Calculated properties

CaB₂O₂S₂ in R3̄, no. 148 by r2SCAN => formation energy -2.0 eV/atom
Tl₃Ag₂Te₆ in I4/mmm, no. 139 by PBEsol => formation energy -0.1 eV/atom
GaSi₂P in Pmn2₁, no. 31 by r2SCAN => formation energy -0.2 eV/atom
Sr2Au3Hg in Cm by r2SCAN => formation energy -0.7 eV/atom
CoSn-type iron monostannide by r2SCAN => formation energy 0.1 eV/atom
ordered Na₀.₅Li₀.₅H in R3̄m, no. 166 by r2SCAN => formation energy -0.3 eV/atom
BaMnAsF in P4/nmm by r2SCAN => formation energy -2.2 eV/atom
HfMoSe₄ in Pm, no. 6 by r²SCAN+rVV10 => formation energy -0.9 eV/atom
Cs2CeBr6 in P-3m1 by r²SCAN+rVV10 => formation energy -2.0 eV/atom
Ag₂Cd₅In₄Se₁₂ in I4̄, no. 82 by r²SCAN+rVV10 => formation energy -0.6 eV/atom
Sr₃Rh₄Sn₄ in I4̄3m, no. 217 by r2SCAN => formation energy -0.7 eV/atom
MgGaF₃ in R3m, no. 160 by r2SCAN => formation energy -2.9 eV/atom
3R-molybdenum sulfoselenide in R3m, no. 160 by r²SCAN+D4 => formation energy -0.9 eV/atom
Co₃RhGe₄ in R3, no. 146 by r2SCAN => formation energy -0.1 eV/atom
Ba4BiS5 in I4/m by r²SCAN+rVV10 => formation energy -1.9 eV/atom
CuPtAsS₂ in Cmc2₁, no. 36 by r²SCAN+rVV10 => formation energy -0.5 eV/atom
marcasite-type ruthenium diarsenide by r²SCAN+rVV10 => formation energy -0.5 eV/atom
Pb3Sb2Te2S4 in R-3m by r²SCAN+rVV10 => formation energy -0.4 eV/atom
NaNi₂S₃ in P3̄m1, no. 164 by r2SCAN => formation energy -0.7 eV/atom
ordered In₀.₅Ga₀.₅S in R3m, no. 160 by r2SCAN => formation energy -0.7 eV/atom
LaNiAs in P6̄m2, no. 187 by PBE => formation energy -1.1 eV/atom
Be2(SCN)2S in P-3m1 by r²SCAN+rVV10 => formation energy -0.1 eV/atom
Ba2ZrTiO6 in Fm-3m by HSE06 => formation energy -3.3 eV/atom
SrAg2Tl in Fm-3m by r2SCAN => formation energy -0.2 eV/atom
LiCdGaF₆ in P312, no. 149 by r2SCAN => formation energy -2.9 eV/atom
Ba2ZnMoO6 in Fm-3m by r2SCAN => formation energy -2.6 eV/atom
Na₂InO₂F in P6₃/mmc, no. 194 by r2SCAN => formation energy -2.2 eV/atom
TaMo₄ in I4/mmm, no. 139 by r2SCAN => formation energy -0.1 eV/atom
NaCl-type thorium monosulphide by r2SCAN => formation energy -2.0 eV/atom [experiment: formation enthalpy -94.5 kcal/mol, or -2.05 eV/atom (single crystal, 298 K)]
LiTiPdTl in F4̄3m, no. 216 by r2SCAN => formation energy -0.3 eV/atom
AlBC₂ in R3̄m, no. 166 by r2SCAN => formation energy 0.7 eV/atom
BaGa₂Te₄ in I422, no. 97 by r²SCAN+rVV10 => formation energy -0.9 eV/atom